beryllium molybdate (I-4, tetragonal) by r²SCAN+U -> theoretical min. direct gap 4.62 eV
silver nickel iron fluoride AgNiFeF6 (P4/nmm, tetragonal) by r²SCAN+U -> theoretical min. direct gap 2.07 eV